* amorphous HfSiO4, reaction Hf-O + HCl → Hf-Cl + H-O of one molecule with one Hf-O bond, at one 2.11 Å bond picked as typical, with the attacked Hf bonded to 6 O, and the leaving O to 1 Si and 2 Hf at angles of 92° and 135° to the bond: rev-vdW-DF2 on r2SCAN+rVV10 geometries (remark: not checked against measurements; a learned potential made the glass; the search is unsure in glasses with a metal) pre-reactive complex energy relative to the separated reactants (free molecule and empty glass) 1.08 eV
* ZB InAs: HSE06 arsenic–indium distance for the 4 closest indium neighbors 2.65 Å, k_stretch(As–In) for the 4 nearest In atoms 5.3 eV/Å²
* OH-terminated α-cristobalite SiO2(101) with 4.9 single Si-OH groups per nm², gain peak (mostly the bend of NH bonded to Hf and N) in the infrared difference spectrum (after less before, reacting groups only, field normal to the surface, 20 cm-1 line width) of the step O-HfCl3* + N2H4 → O-HfCl2(NHNH2)* + HCl (earlier: HfCl4 binds at O-H and loses Cl as HCl), 1.6 nm² surface cell: r2SCAN+rVV10 (remark: not checked against measurements; the product may have lower forms) ΔIIR gained per cell (equal-height single line) 4.6 km/mol
* gas-phase dissociation TiCl2(NMe2) → TiCl2 + NMe2: r2SCAN-D4//ωB97X-D3(BJ) (remark: not checked against measurements) 0 K bond dissociation energy 3.50 eV
* Ga vacancy with added 3 H near the interface of amorphous SiO2 on amorphous InGaZnO4 (model 2), 2.4 Å from interface 1 on the amorphous InGaZnO4 side: HSE06 (remark: one site in one model; shallow levels aren't counted; includes a wider rearrangement of the stack) equilibrium charge state for EF = E_VBM of a-InGaZnO4 4 e, stable charge state with the Fermi level at the conduction band minimum of a-InGaZnO4 0.00 e
* a-InGaZnO4 slab with 6.9 surface OH per nm², reaction O-H* + HfCl4 → O-HfCl3* + HCl at a full inhibitor layer of butanethiol (bound by BuSH + OH* → C4H9S* + H2O; 5.2 per nm²), less one molecule per cell,, surface cell area 1.16 nm²: optB88-vdW//r2SCAN+rVV10 (remark: not checked against measurements; one patch of a glass that a learned potential made; the separated products may be too high; the slab has a lower form) net reaction energy with reactants and products at infinite separation -0.30 eV
* net reaction RuO4(gas) + 4 CH3CH2OH(gas) → Ru(solid) + 4 CH3CHO(gas) + 4 H2O(gas): RPBE//rev-vdW-DF2 (remark: this method missed its lab check, putting depositions too far uphill) ZPE-uncorrected reaction energy (electronic energies only) -2.89 eV, Gibbs reaction energy at 200 °C, all gases at 1 bar each -5.56 eV, Gibbs reaction energy at 300 °C, all gases at 1 bar each -6.05 eV, Gibbs reaction energy at 400 °C, all gases at 1 bar each -6.54 eV
* the aqueous cleavage of the Si-O bond of Si(OH)F2-OSiH3 (a cluster model of SiO2) by HCl, 3 further explicit waters, etchant at 1 mol/L, its parts already together, associative path: ωB97M-V/C-PCM//B3LYP-D4 (remark: this method missed its lab check) Δ‡G at 25 °C (greatest increase from the reactants or any preceding local minimum) 83.5 kJ mol⁻¹, log10 of the pseudo-first-order Eyring rate constant per bond in s⁻¹ at 25 °C and 1 mol/L preassociated etchant -1.8